Crystal & Case & Theory & Remark & Result \\
\hline
a-HfO2 with a surface OH coverage of 6.7 per nm² & reaction O-H* + MoO2Cl2 → O-MoO2Cl* + HCl at a full inhibitor layer of acetylacetone (enol) (bound by Hacac + OH* → C5H7O2* + H2O; 3.3 per nm²), less one molecule per cell,, 1.19 nm² cell, gas at 10 Pa & transition-state theory on HSE06-D3(BJ)//r2SCAN+rVV10 & not checked against measurements; from a constrained structure, not a true saddle; one patch of a glass that a learned potential made; the products lie above the transition state; with estimated vibrations & log10(net TOF / s⁻¹) at 250 °C, without competing reactions 4.2; log10(net TOF / s⁻¹) at 400 °C, without competing reactions 4.2; log10(net TOF / s⁻¹) at 550 °C, without competing reactions 4.1 \\
amorphous SiO2 with 4.1 OH per nm² & reaction [C4H9O3P]H* + Hf(MeCp)2Me(OMe) → [C4H9O3P]Hf(MeCp)2(OMe)* + CH4 (Hf(MeCp)2Me(OMe) = methoxo(methyl)bis(methylcyclopentadienyl)hafnium) at a full inhibitor layer of butylphosphonic acid (bound by BuPO3H2 + OH* → PC4H10O3* + H2O; 3.4 per nm²), less one molecule per cell,, 1.45 nm² cell, gas at 10 Pa & transition-state theory on r2SCAN+rVV10 & not checked against measurements; from a constrained structure, not a true saddle; one patch of a glass that a learned potential made; the slab has a lower form; the true top may be higher; with estimated vibrations & log10(net TOF / s⁻¹) at 150 °C, without competing reactions -1.5; log10(net TOF / s⁻¹) at 250 °C, without competing reactions -2.0; log10(net TOF / s⁻¹) at 350 °C, without competing reactions -2.2 \\
NH2/NH-terminated amorphous Si3N4 (4.3 NH2/nm², 4.3 NH/nm²) & reaction N-[C2H6ClSi]* + Hf(NMe2)4 → N-Hf(NMe2)3* + [C2H6ClSi]NMe2 (Hf(NMe2)4 = tetrakis(dimethylamido)hafnium) at a full inhibitor layer of dichlorodimethylsilane (bound by SiMe2Cl2 + H* → SiC2H6Cl* + HCl; 2.6 per nm²), 1.16 nm² cell, gas at 10 Pa & transition-state theory on ωB97M-V//r2SCAN+rVV10 & not checked against measurements; from a constrained structure, not a true saddle; its edge-sharing tetrahedra may be unusually reactive; one patch of a glass that a learned potential made; the final products' energy is unknown; the slab has a lower form; with estimated vibrations & log10(net TOF / s⁻¹) at 150 °C, without competing reactions -50.6; log10(net TOF / s⁻¹) at 250 °C, without competing reactions -42.2; log10(net TOF / s⁻¹) at 350 °C, without competing reactions -36.5 \\
bare (0001) face of ruthenium & reaction Ru(PhEt)(Et-chd) → Ru(PhEt)* + Et-chd* (Ru(PhEt)(Et-chd) = (1-ethyl-1,4-cyclohexadiene)(ethylbenzene)ruthenium) at a full inhibitor layer of 3-hexyne (bound by hexyne → C6H9* + ½ H2; 3.2 per nm²), 1.57 nm² cell, gas at 10 Pa & transition-state theory on r2SCAN+rVV10 & not checked against measurements; a structure isn't fully relaxed; from a constrained structure, not a true saddle; its electronic state is in doubt; the final products' energy is unknown; the inhibitors move aside, over an unknown barrier; with estimated vibrations & log10(net TOF / s⁻¹) at 150 °C, without competing reactions -86.0; log10(net TOF / s⁻¹) at 250 °C, without competing reactions -69.6; log10(net TOF / s⁻¹) at 350 °C, without competing reactions -58.5 \\
amorphous Al2O3 with 7.2 OH per nm² & reaction O-H* + MoCl5 → O-MoCl4* + HCl at a full inhibitor layer of acetic acid (bound by AcOH + OH* → C2H3O2* + H2O; 5.4 per nm²), 1.11 nm² cell, gas at 10 Pa & transition-state theory on rev-vdW-DF2//r2SCAN+rVV10 & not checked against measurements; a higher saddle may lie on the way; a product has no bond to the surface, and might desorb; a surface atom is drawn up, over an unknown barrier; an unconfirmed saddle; one patch of a glass that a learned potential made; other bonds change too; the reference layer relaxed to a lower form; the slab has a lower form; with estimated vibrations & log10(net TOF / s⁻¹) at 250 °C, without competing reactions -20.1; log10(net TOF / s⁻¹) at 400 °C, without competing reactions -16.2; log10(net TOF / s⁻¹) at 550 °C, without competing reactions -13.7 \\
bare Cu(111) & reaction Hf(NMe2)4 → Hf(NMe2)3* + NMe2* (Hf(NMe2)4 = tetrakis(dimethylamido)hafnium) at a full inhibitor layer of (dimethylamino)dimethyl(octyl)silane (bound by SiMe2(nOct)(NMe2) → SiC12H28N* + ½ H2; 1.3 per nm²), 1.48 nm² cell, gas at 10 Pa & transition-state theory on optB88-vdW//r2SCAN+rVV10 & not checked against measurements; an unconfirmed saddle; the inhibitors move aside, over an unknown barrier; the product can fall back, so it assumes a further step that takes 1 s; with estimated vibrations & log10(net TOF / s⁻¹) at 150 °C, without competing reactions -26.3; log10(net TOF / s⁻¹) at 250 °C, without competing reactions -24.8; log10(net TOF / s⁻¹) at 350 °C, without competing reactions -23.8 \\
a-TiO2 with a surface OH coverage of 4.1 per nm² & reaction Ru(tmm)(CO)3 → Ru(tmm)(CO)2* + CO (Ru(tmm)(CO)3 = tricarbonyl(trimethylenemethane)ruthenium) at a full inhibitor layer of pyridine (bound by pyridine + H* → C5H6N*; 1.4 per nm²), less one molecule per cell,, 1.46 nm² cell, gas at 10 Pa & transition-state theory on optB88-vdW//r2SCAN+rVV10 & not checked against measurements; an unconfirmed saddle; one patch of a glass that a learned potential made; with estimated vibrations & log10(net TOF / s⁻¹) at 150 °C, without competing reactions -12.2; log10(net TOF / s⁻¹) at 250 °C, without competing reactions -10.1; log10(net TOF / s⁻¹) at 350 °C, without competing reactions -8.6 \\
clean TiN(100) & reaction [C4H10O3P]* + Mo(cht)(CO)3 → [C4H10O3P]Mo(cht)(CO)2* + CO (Mo(cht)(CO)3 = tricarbonyl(cycloheptatriene)molybdenum) at a full inhibitor layer of butylphosphonic acid (bound by BuPO3H2 → PC4H10O3* + ½ H2; 5.6 per nm²), less one molecule per cell,, 1.78 nm² cell, gas at 10 Pa & transition-state theory on rev-vdW-DF2//r2SCAN+rVV10 & not checked against measurements; a higher saddle may lie on the way; a spectator ligand has slipped on or left its metal; its electronic state is in doubt; with estimated vibrations & log10(net TOF / s⁻¹) at 150 °C, without competing reactions -43.1; log10(net TOF / s⁻¹) at 250 °C, without competing reactions -35.5; log10(net TOF / s⁻¹) at 350 °C, without competing reactions -30.3 \\
bare W(110) & reaction SiMe2(nBu)(NMe2) → C8H20NSi* + H* (by C-H scission; SiMe2(nBu)(NMe2) = butyl(dimethylamino)dimethylsilane), 1.13 nm² cell, gas at 10 Pa & transition-state theory on rev-vdW-DF2//r2SCAN+rVV10 & this method missed its lab check on sticking probabilities; crowded by its periodic images & log10(net TOF / s⁻¹) at 150 °C, without competing reactions 4.3; log10(net TOF / s⁻¹) at 250 °C, without competing reactions 4.3; log10(net TOF / s⁻¹) at 350 °C, without competing reactions 4.2; log10(net TOF / s⁻¹) at 450 °C, without competing reactions 4.0 \\